compound & case & functional & remark & result \\
\hline
the reaction Ni(cyclo[CCHCHCHCH])(Cp)* → Ni(Cp)* + cyclo[CCHCHCHCH]* on Ni-terminated δ-Ni2Si(100) (axes b < a < c) & - & harmonic transition-state theory on r²SCAN+rVV10//rev-vdW-DF2 & the same calculation in rev-vdW-DF2 missed its lab check on barriers & log10(k$_{1}$/s⁻¹), forward step, T = 200 °C 7.2; log10(k$_{1}$/s⁻¹), forward step, T = 300 °C 8.2; log10(k$_{1}$/s⁻¹), forward step, T = 400 °C 8.9; log10 of the reverse rate coefficient in s⁻¹ per surface site at 300 °C, for unit coverages of the reacting species 13.0 \\
the reaction Al(acac)(CH3)* → Al(CH3)* + acac* on Mo(321) & acac: acetylacetonate & harmonic transition-state theory on RPBE//rev-vdW-DF2 & - & log10(k$_{1}$/s⁻¹), forward step, T = 200 °C -1.5; log10(k$_{1}$/s⁻¹), forward step, T = 300 °C 1.1; log10(k$_{1}$/s⁻¹), forward step, T = 400 °C 2.9; log10 of the reverse rate coefficient in s⁻¹ per surface site at 300 °C, for unit coverages of the reacting species 0.0 \\
CH$_{3}$CC* dissociation into CH$_{3}$C* and C* on the Al-terminated γ-TiAl(110) surface & - & harmonic transition-state theory on optB88-vdW//rev-vdW-DF2 & the same calculation in rev-vdW-DF2 missed its lab check on barriers & log10(k$_{1}$/s⁻¹), forward step, T = 200 °C 1.1; log10(k$_{1}$/s⁻¹), forward step, T = 300 °C 3.2; log10(k$_{1}$/s⁻¹), forward step, T = 400 °C 4.7; log10 of the reverse rate coefficient in s⁻¹ per surface site at 300 °C, for unit coverages of the reacting species 2.6 \\
SiClCH3(a) → SiCH3(a) + Cl(a) on the Si-terminated (112) face of the tetragonal polymorph of MoSi2 & - & harmonic transition-state theory on RPBE//rev-vdW-DF2 & - & log10(k$_{1}$/s⁻¹), forward step, T = 200 °C 9.1; log10(k$_{1}$/s⁻¹), forward step, T = 300 °C 9.7; log10(k$_{1}$/s⁻¹), forward step, T = 400 °C 10.1 \\